Simulation summary

compound; space group; case; theory; remark; result
Nb2WTiO8; Cmmm; (100) facet, 6.8 Å thick layer; HSEsol; doubtful: it includes the strain energy of another functional's geometry; γ_surf 0.95 J/m2
Pt3ZrTeSe7; P3m1; Br_Se defect (site 7 of 7), 1 of 21 replaced; optB88-vdW; doubtful: it includes the strain energy of another functional's geometry; substitution energy E_sub 0.23 eV
TiV5Pd3; Fmm2; -; MACE-MPA-0 (machine-learned potential); doubtful: it relaxed to a cell whose proportions differ from the given one's by over 8%; bulk modulus K 146 GPa
TiTa2W4; C2/m; (001) surface, 21.3 Å film; DFT-r2SCAN; -; N(E) within ~0.2 eV of EF 0.734 states/eV per atom
MgLa14Bi; P4/mmm; La_i (q = 0) defect, 32 atoms per supercell, pure elements as reference; DFT-PBEsol; -; E_form 1.19 eV
Sc2Cu3Al; P6_3/mmc; Al_Sc (q = 0) defect, 36 atoms per supercell, pure elements as reference; MACE-MPA-0 (machine-learned potential); -; E_form 0.29 eV
MgBeZn2Te4; P3m1; Be_Zn (q = 0) defect (site 1 of 2), 32-atom simulation cell; DFT-r2SCAN; -; "average outward movement of the atoms coordinating the defect site -0.128 Å; largest host-atom relaxation distance 0.156 Å"
W5Al2C3; R-3m; Mo_W defect (site 3 of 3), 1 of 20 replaced; DFT-r2SCAN; -; average distance from the impurity site to the 3 nearest atoms 2.135 Å
Mn2FePt2Ni7; Cmmm; V_Pt (q = 0) defect, 24-atom simulation cell; DFT-PBEsol; -; "N(E) within ~0.4 eV of EF 1.014 states/eV per atom; spin polarisation near the Fermi level -2.82 %; total spin magnetic moment of the cell 28.38 μB; largest atomic spin magnetic moment 3.401 μB"
Al3Ga2N3As2; C2; -; DFT-r2SCAN; -; "hole eff. mass (directional harmonic avg.) 1.992 m0; ΔE_mix vs. C2 Ga5N3As2 and C2 Al5N3As2 36.24 meV/atom"
VPd2NiGe2; P2_1/m; -; PET-OMat-S (machine-learned potential); -; volume 14.4 Å³ per atom
Cu2FeAlO4; P-3m1; -; BEEF-vdW; -; magnetization M 0.55 Bohr magnetons per atom
ordered PtS0.25SeTe0.75; P1; Bi_Pt defect (next to 1 S, 1 Se and 4 Te), 1 of 8 replaced; DFT (LDA); -; N(E) within ~0.4 eV of EF 0.347 states/eV per atom
MoGe2O6; C2/c; (001) facet, 7.9 Å thick layer; HSEsol; -; largest atomic spin magnetic moment 0.580 μB
B3P2As; P3m1; (11-20) facet, 8.1 Å thick layer; DFT-PBEsol; -; valence band maximum below the vacuum level 5.51 eV
HfGe2; C2/c; Al_Ge defect (6-fold site), 1 of 20 replaced; DFT-r2SCAN; -; "unit cell dimension a 3.780 Å; lattice parameter b 15.00 Å; length of lattice vector c 3.761 Å; average distance from the impurity site to the 6 nearest atoms 2.706 Å; ΔV/V (per-atom volumes) -0.136 %"
Cu2ZnSnSeTe3; Cm; (010) facet, 4.2 Å thick layer; DFT (LDA); -; E_vac − E_CBM 4.68 eV
CaSb2F12; P-1; two-dimensional crystal, 2-layer; HISS+SOC; -; valence band maximum below the vacuum level 13.52 eV
Ta4ScV7; P2/m; distant dopant pair; DFT-HSE06; doubtful: the average over energy may be far from the value at the Fermi level itself, and can even change the other way; N(E) within ~0.4 eV of EF 1.036 states/eV per atom
BaYCuTe3; Cmcm; As_Te defect (6-fold site), 1 of 18 replaced; DFT-HSE06; doubtful: it includes the strain energy of another functional's geometry; substitution energy E_sub 1.88 eV
Ta2V3Sn; P6_3/mmc; Ga_Sn defect, 16.7% Ga doping; DFT-PBEsol; -; N(E) within ~0.4 eV of EF 1.088 states/eV per atom
KRb3CdP2; R3m; -; r2SCAN+D3(BJ); -; electron band mass 0.28 m0
CaPdGe; P2_1/c; (010) facet, 8.6 Å thick layer; DFT-HSE06; -; electron work function 3.45 eV
Ti5Co; P6_3/mmc; -; MEAM (force field); doubtful: it relaxed to a cell whose proportions differ from the given one's by over 8%; "G_VRH 57.97 GPa; modulus of elasticity (Hill average) 150.2 GPa; elastic constant C11 199.9 GPa; elastic constant C12 85.09 GPa; elastic constant C13 79.24 GPa; elastic constant C33 213.6 GPa"